| compound | system | theory | remark | In 1s binding energy shift in the initial-state approximation, relative to the In mean in the pristine film [eV] | initial-state chemical shift of the In 1s XPS binding energy from the same atom's defect-free value [eV] |
|---|---|---|---|---|---|
| non-crystalline In-Ga oxide of metal composition In:Ga = 2:1 | In atom (bonded to 6 O; 3.17 Å from the defect) at interstitial H (charge -1; as H on metal; nearest metals In at 1.9 Å, In at 2.3 Å, Ga at 3.0 Å, Ga at 3.1 Å and In at 3.2 Å) | DFT (r2SCAN) | not checked against measurements; a learned potential made the glass; usually not the lowest form at this charge; without the cell's charged background, about 0.2 eV higher per unit of positive charge; with the core hole its sign may differ | 0.42 | 0.06 |
| amorphous indium gallium zinc oxide with an atomic ratio of In:Ga:Zn = 4:1:1 | In atom (bonded to 6 O; 2.67 Å from the defect) at two interstitial H from a split H2 (charge 0; as one H on metal and a hydroxyl; the metals nearest to either H are In at 1.8 Å, In at 2.6 Å, In at 2.6 Å, In at 2.6 Å and In at 2.7 Å) | DFT (r2SCAN) | not checked against measurements; a learned potential made the glass; with the core hole its sign may differ | 0.20 | 0.06 |
| amorphous indium gallium zinc oxide with an atomic ratio of In:Ga:Zn = 10:1:1 | In atom (neighbours O at 2.10, 2.11, 2.23 and 2.51 Å; H at 1.79 Å; nearest metal In at 3.30 Å; 1.79 Å from the defect) at interstitial H (charge -1; as H on metal; nearest metals In at 1.8 Å, Ga at 2.3 Å, In at 2.9 Å, In at 2.9 Å and In at 3.7 Å) | DFT (r2SCAN) | not checked against measurements; a learned potential made the glass; usually not the lowest form at this charge; without the cell's charged background, about 0.2 eV higher per unit of positive charge; with the core hole its sign may differ | -0.07 | -0.29 |
| amorphous In-Ga oxide (In:Ga = 3:1) | In atom (bonded to 6 O; 3.28 Å from the defect) at interstitial H (charge -1; as a hydroxyl; nearest metals Ga at 2.3 Å, Ga at 2.4 Å, In at 2.8 Å, In at 3.0 Å and In at 3.1 Å) | DFT (r2SCAN) | not checked against measurements; a learned potential made the glass; it may ionize in a larger cell; metals trap two of the electrons, and in HSE06 such forms are almost never as stable as charge +1; without the cell's charged background, about 0.2 eV higher per unit of positive charge; with the core hole its sign may differ | 0.04 | -0.05 |